DFT results

WRu2Ni [I4/mmm] by DFT (r2SCAN) → crystallographic density Dx 13.76 g cm⁻³, mean NN distance 2.639 Å, length of lattice vector a 3.864 Å, c-axis lattice parameter 7.189 Å, avg. NN distance at the Ru site (12 neighbors) 2.670 Å
AgBSe2 [C2/m] by DFT (r2SCAN) → crystallographic density Dx 5.617 g cm⁻³, mean NN distance 2.116 Å, length of lattice vector a 10.81 Å, unit cell dimension b 7.745 Å, c-axis lattice parameter 4.024 Å, conventional unit cell angle β 103.8 °
FeSi [P63/mmc] by DFT (r2SCAN) → crystallographic density Dx 4.392 g cm⁻³, mean NN distance 2.268 Å, length of lattice vector a 4.019 Å, c-axis lattice parameter 4.537 Å, shortest distance between iron and a neighbouring atom 2.268 Å; vs experimental value: FeSi (P213): density 6.16 g/cm³ (X-ray)
PtPd5 [Cmmm] by DFT-PBEsol → crystallographic density Dx 13.78 g cm⁻³, mean NN distance 2.737 Å, length of lattice vector a 3.888 Å, unit cell dimension b 11.64 Å, c-axis lattice parameter 3.874 Å, avg. NN distance at the Pd site (12 neighbors) 2.744 Å